{"formula": "gaseous WO2(NEt2)2", "case": "name: bis(diethylamido)dioxotungsten", "xc": "binary-encounter-Bethe (BEB) theory on G0W0 levels//ωB97X-D3(BJ)", "remark": "not checked against measurements", "ionization rate constant Kiz for Maxwellian electrons at Te = 2 eV [m³/s]": 7.8e-16, "ionization rate constant Kiz for Maxwellian electrons at Te = 3 eV [m³/s]": 6.4e-15, "ionization rate constant Kiz for Maxwellian electrons at Te = 5 eV [m³/s]": 4.4e-14, "ionization rate constant Kiz for Maxwellian electrons at Te = 10 eV [m³/s]": 2.4e-13}
{"formula": "gaseous SnHMe", "case": "name: hydrido(methyl)tin", "xc": "binary-encounter-Bethe (BEB) theory on G0W0 levels//ωB97X-D3(BJ)", "remark": "not checked against measurements", "ionization rate constant Kiz for Maxwellian electrons at Te = 2 eV [m³/s]": 6.4e-16, "ionization rate constant Kiz for Maxwellian electrons at Te = 3 eV [m³/s]": 3.8e-15, "ionization rate constant Kiz for Maxwellian electrons at Te = 5 eV [m³/s]": 1.9e-14, "ionization rate constant Kiz for Maxwellian electrons at Te = 10 eV [m³/s]": 8e-14}
{"formula": "gaseous Cu(vtms)", "case": "name: (vinyltrimethylsilane)copper", "xc": "binary-encounter-Bethe (BEB) theory on G0W0 levels//ωB97X-D3(BJ)", "remark": "not checked against measurements", "ionization rate constant Kiz for Maxwellian electrons at Te = 2 eV [m³/s]": 2.1e-15, "ionization rate constant Kiz for Maxwellian electrons at Te = 3 eV [m³/s]": 9.5e-15, "ionization rate constant Kiz for Maxwellian electrons at Te = 5 eV [m³/s]": 4.3e-14, "ionization rate constant Kiz for Maxwellian electrons at Te = 10 eV [m³/s]": 1.8e-13}
{"formula": "gaseous TiCpH", "case": "name: (cyclopentadienyl)hydridotitanium", "xc": "binary-encounter-Bethe (BEB) theory on G0W0 levels//ωB97X-D3(BJ)", "remark": "not checked against measurements", "ionization rate constant Kiz for Maxwellian electrons at Te = 2 eV [m³/s]": 1e-15, "ionization rate constant Kiz for Maxwellian electrons at Te = 3 eV [m³/s]": 6e-15, "ionization rate constant Kiz for Maxwellian electrons at Te = 5 eV [m³/s]": 3e-14, "ionization rate constant Kiz for Maxwellian electrons at Te = 10 eV [m³/s]": 1.3e-13}
{"formula": "gaseous AlH2(NH3)", "case": "name: amminedihydridoaluminium", "xc": "binary-encounter-Bethe (BEB) theory on G0W0 levels//ωB97X-D3(BJ)", "remark": "not checked against measurements", "ionization rate constant Kiz for Maxwellian electrons at Te = 2 eV [m³/s]": 1.3e-15, "ionization rate constant Kiz for Maxwellian electrons at Te = 3 eV [m³/s]": 5.8e-15, "ionization rate constant Kiz for Maxwellian electrons at Te = 5 eV [m³/s]": 2.3e-14, "ionization rate constant Kiz for Maxwellian electrons at Te = 10 eV [m³/s]": 8.2e-14}
{"formula": "gaseous ScCl2(NMe2)", "case": "name: dichloro(dimethylamido)scandium", "xc": "binary-encounter-Bethe (BEB) theory on Hartree-Fock orbitals with an ωB97M-V threshold", "remark": "not checked against measurements", "ionization rate constant Kiz for Maxwellian electrons at Te = 2 eV [m³/s]": 3.9e-16, "ionization rate constant Kiz for Maxwellian electrons at Te = 3 eV [m³/s]": 3.3e-15, "ionization rate constant Kiz for Maxwellian electrons at Te = 5 eV [m³/s]": 2.2e-14, "ionization rate constant Kiz for Maxwellian electrons at Te = 10 eV [m³/s]": 1.2e-13}
{"formula": "gaseous GaFCl", "case": "name: chlorofluorogallium", "xc": "binary-encounter-Bethe (BEB) theory on G0W0 levels//ωB97X-D3(BJ)", "remark": "not checked against measurements", "ionization rate constant Kiz for Maxwellian electrons at Te = 2 eV [m³/s]": 1.3e-16, "ionization rate constant Kiz for Maxwellian electrons at Te = 3 eV [m³/s]": 1.2e-15, "ionization rate constant Kiz for Maxwellian electrons at Te = 5 eV [m³/s]": 8.7e-15, "ionization rate constant Kiz for Maxwellian electrons at Te = 10 eV [m³/s]": 4.7e-14}
{"formula": "gaseous NFCl2", "case": "name: dichlorofluoroamine", "xc": "binary-encounter-Bethe (BEB) theory on G0W0 levels//ωB97X-D3(BJ)", "remark": "not checked against measurements", "ionization rate constant Kiz for Maxwellian electrons at Te = 2 eV [m³/s]": 1.1e-16, "ionization rate constant Kiz for Maxwellian electrons at Te = 3 eV [m³/s]": 1.2e-15, "ionization rate constant Kiz for Maxwellian electrons at Te = 5 eV [m³/s]": 9.2e-15, "ionization rate constant Kiz for Maxwellian electrons at Te = 10 eV [m³/s]": 5.5e-14}
{"formula": "gaseous Pt(vtms)(CO)2", "case": "name: dicarbonyl(vinyltrimethylsilane)platinum", "xc": "binary-encounter-Bethe (BEB) theory on G0W0 levels//ωB97X-D3(BJ)", "remark": "not checked against measurements", "ionization rate constant Kiz for Maxwellian electrons at Te = 2 eV [m³/s]": 9.6e-16, "ionization rate constant Kiz for Maxwellian electrons at Te = 3 eV [m³/s]": 7.2e-15, "ionization rate constant Kiz for Maxwellian electrons at Te = 5 eV [m³/s]": 4.5e-14, "ionization rate constant Kiz for Maxwellian electrons at Te = 10 eV [m³/s]": 2.2e-13}
{"formula": "gaseous Ag(Me-amd)", "case": "name: (N,N'-dimethylacetamidinato)silver", "xc": "binary-encounter-Bethe (BEB) theory on G0W0 levels//ωB97X-D3(BJ)", "remark": "not checked against measurements", "ionization rate constant Kiz for Maxwellian electrons at Te = 2 eV [m³/s]": 1.3e-15, "ionization rate constant Kiz for Maxwellian electrons at Te = 3 eV [m³/s]": 7.4e-15, "ionization rate constant Kiz for Maxwellian electrons at Te = 5 eV [m³/s]": 3.8e-14, "ionization rate constant Kiz for Maxwellian electrons at Te = 10 eV [m³/s]": 1.8e-13}
{"formula": "gaseous BMe2(SiCl3)", "case": "name: dimethyl(trichlorosilyl)borane", "xc": "binary-encounter-Bethe (BEB) theory on G0W0 levels//ωB97X-D3(BJ)", "remark": "not checked against measurements", "ionization rate constant Kiz for Maxwellian electrons at Te = 2 eV [m³/s]": 3.6e-16, "ionization rate constant Kiz for Maxwellian electrons at Te = 3 eV [m³/s]": 3.6e-15, "ionization rate constant Kiz for Maxwellian electrons at Te = 5 eV [m³/s]": 2.7e-14, "ionization rate constant Kiz for Maxwellian electrons at Te = 10 eV [m³/s]": 1.5e-13}
{"formula": "gaseous GeF2Cl", "case": "name: chlorodifluorogermyl radical", "xc": "binary-encounter-Bethe (BEB) theory on G0W0 levels//ωB97X-D3(BJ)", "remark": "not checked against measurements", "ionization rate constant Kiz for Maxwellian electrons at Te = 2 eV [m³/s]": 8e-17, "ionization rate constant Kiz for Maxwellian electrons at Te = 3 eV [m³/s]": 8.9e-16, "ionization rate constant Kiz for Maxwellian electrons at Te = 5 eV [m³/s]": 7.5e-15, "ionization rate constant Kiz for Maxwellian electrons at Te = 10 eV [m³/s]": 4.7e-14}
{"formula": "gaseous InEt", "case": "name: ethylindium", "xc": "binary-encounter-Bethe (BEB) theory on G0W0 levels//ωB97X-D3(BJ)", "remark": "not checked against measurements", "ionization rate constant Kiz for Maxwellian electrons at Te = 2 eV [m³/s]": 9.7e-16, "ionization rate constant Kiz for Maxwellian electrons at Te = 3 eV [m³/s]": 5e-15, "ionization rate constant Kiz for Maxwellian electrons at Te = 5 eV [m³/s]": 2.3e-14, "ionization rate constant Kiz for Maxwellian electrons at Te = 10 eV [m³/s]": 9.5e-14}
{"formula": "gaseous CuCl(NH2)", "case": "name: amidochlorocopper", "xc": "binary-encounter-Bethe (BEB) theory on G0W0 levels//ωB97X-D3(BJ)", "remark": "not checked against measurements", "ionization rate constant Kiz for Maxwellian electrons at Te = 2 eV [m³/s]": 2.2e-16, "ionization rate constant Kiz for Maxwellian electrons at Te = 3 eV [m³/s]": 1.8e-15, "ionization rate constant Kiz for Maxwellian electrons at Te = 5 eV [m³/s]": 1.2e-14, "ionization rate constant Kiz for Maxwellian electrons at Te = 10 eV [m³/s]": 6e-14}
{"formula": "gaseous IrCp(C2Me2)(CO)", "case": "name: (2-butyne)(carbonyl)(cyclopentadienyl)iridium", "xc": "binary-encounter-Bethe (BEB) theory on G0W0 levels//ωB97X-D3(BJ)", "remark": "not checked against measurements", "ionization rate constant Kiz for Maxwellian electrons at Te = 2 eV [m³/s]": 2e-15, "ionization rate constant Kiz for Maxwellian electrons at Te = 3 eV [m³/s]": 1.1e-14, "ionization rate constant Kiz for Maxwellian electrons at Te = 5 eV [m³/s]": 5.8e-14, "ionization rate constant Kiz for Maxwellian electrons at Te = 10 eV [m³/s]": 2.6e-13}
{"formula": "gaseous Zn(acac)", "case": "name: (acetylacetonato)zinc", "xc": "binary-encounter-Bethe (BEB) theory on G0W0 levels//ωB97X-D3(BJ)", "remark": "not checked against measurements", "ionization rate constant Kiz for Maxwellian electrons at Te = 2 eV [m³/s]": 7.6e-16, "ionization rate constant Kiz for Maxwellian electrons at Te = 3 eV [m³/s]": 4.6e-15, "ionization rate constant Kiz for Maxwellian electrons at Te = 5 eV [m³/s]": 2.5e-14, "ionization rate constant Kiz for Maxwellian electrons at Te = 10 eV [m³/s]": 1.2e-13}
{"formula": "gaseous IrO2H2", "case": "name: dihydridodioxoiridium", "xc": "binary-encounter-Bethe (BEB) theory on G0W0 levels//ωB97X-D3(BJ)", "remark": "not checked against measurements", "ionization rate constant Kiz for Maxwellian electrons at Te = 2 eV [m³/s]": 1.4e-16, "ionization rate constant Kiz for Maxwellian electrons at Te = 3 eV [m³/s]": 1.3e-15, "ionization rate constant Kiz for Maxwellian electrons at Te = 5 eV [m³/s]": 9.8e-15, "ionization rate constant Kiz for Maxwellian electrons at Te = 10 eV [m³/s]": 5.6e-14}
{"formula": "gaseous Ta(NEt)I3", "case": "name: (ethylimido)triiodotantalum", "xc": "binary-encounter-Bethe (BEB) theory on G0W0 levels//ωB97X-D3(BJ)", "remark": "not checked against measurements", "ionization rate constant Kiz for Maxwellian electrons at Te = 2 eV [m³/s]": 1.4e-15, "ionization rate constant Kiz for Maxwellian electrons at Te = 3 eV [m³/s]": 9.9e-15, "ionization rate constant Kiz for Maxwellian electrons at Te = 5 eV [m³/s]": 5.6e-14, "ionization rate constant Kiz for Maxwellian electrons at Te = 10 eV [m³/s]": 2.5e-13}
{"formula": "gaseous ZrI", "case": "name: zirconium monoiodide", "xc": "binary-encounter-Bethe (BEB) theory on Hartree-Fock orbitals with an ωB97M-V threshold", "remark": "not checked against measurements; a ground state's spin is unsure", "ionization rate constant Kiz for Maxwellian electrons at Te = 2 eV [m³/s]": 2.6e-15, "ionization rate constant Kiz for Maxwellian electrons at Te = 3 eV [m³/s]": 1.2e-14, "ionization rate constant Kiz for Maxwellian electrons at Te = 5 eV [m³/s]": 4.5e-14, "ionization rate constant Kiz for Maxwellian electrons at Te = 10 eV [m³/s]": 1.5e-13}
{"formula": "gaseous CoO2", "case": "name: cobalt dioxide", "xc": "binary-encounter-Bethe (BEB) theory on G0W0 levels//ωB97X-D3(BJ)", "remark": "not checked against measurements; a ground state's spin is unsure; spin-contaminated", "ionization rate constant Kiz for Maxwellian electrons at Te = 2 eV [m³/s]": 8.3e-17, "ionization rate constant Kiz for Maxwellian electrons at Te = 3 eV [m³/s]": 8.5e-16, "ionization rate constant Kiz for Maxwellian electrons at Te = 5 eV [m³/s]": 6.5e-15, "ionization rate constant Kiz for Maxwellian electrons at Te = 10 eV [m³/s]": 3.7e-14}
{"formula": "gaseous Ir(C5Me5)(CO)", "case": "name: carbonyl(pentamethylcyclopentadienyl)iridium", "xc": "binary-encounter-Bethe (BEB) theory on G0W0 levels//ωB97X-D3(BJ)", "remark": "not checked against measurements; a ground state's spin is unsure", "ionization rate constant Kiz for Maxwellian electrons at Te = 2 eV [m³/s]": 2.4e-15, "ionization rate constant Kiz for Maxwellian electrons at Te = 3 eV [m³/s]": 1.3e-14, "ionization rate constant Kiz for Maxwellian electrons at Te = 5 eV [m³/s]": 6.4e-14, "ionization rate constant Kiz for Maxwellian electrons at Te = 10 eV [m³/s]": 2.9e-13}
{"formula": "gaseous BO", "case": "name: boron monoxide", "xc": "binary-encounter-Bethe (BEB) theory on G0W0 levels//ωB97X-D3(BJ)", "remark": "not checked against measurements", "ionization rate constant Kiz for Maxwellian electrons at Te = 2 eV [m³/s]": 2.3e-17, "ionization rate constant Kiz for Maxwellian electrons at Te = 3 eV [m³/s]": 3.1e-16, "ionization rate constant Kiz for Maxwellian electrons at Te = 5 eV [m³/s]": 2.9e-15, "ionization rate constant Kiz for Maxwellian electrons at Te = 10 eV [m³/s]": 1.8e-14}
{"formula": "gaseous GeCl3(Me-amd)", "case": "name: trichloro(N,N'-dimethylacetamidinato)germane", "xc": "binary-encounter-Bethe (BEB) theory on G0W0 levels//ωB97X-D3(BJ)", "remark": "not checked against measurements", "ionization rate constant Kiz for Maxwellian electrons at Te = 2 eV [m³/s]": 6.7e-16, "ionization rate constant Kiz for Maxwellian electrons at Te = 3 eV [m³/s]": 5.7e-15, "ionization rate constant Kiz for Maxwellian electrons at Te = 5 eV [m³/s]": 3.8e-14, "ionization rate constant Kiz for Maxwellian electrons at Te = 10 eV [m³/s]": 2e-13}
{"formula": "gaseous InMe3(CO)", "case": "name: carbonyltrimethylindium", "xc": "binary-encounter-Bethe (BEB) theory on G0W0 levels//ωB97X-D3(BJ)", "remark": "not checked against measurements", "ionization rate constant Kiz for Maxwellian electrons at Te = 2 eV [m³/s]": 5.4e-16, "ionization rate constant Kiz for Maxwellian electrons at Te = 3 eV [m³/s]": 3.9e-15, "ionization rate constant Kiz for Maxwellian electrons at Te = 5 eV [m³/s]": 2.4e-14, "ionization rate constant Kiz for Maxwellian electrons at Te = 10 eV [m³/s]": 1.2e-13}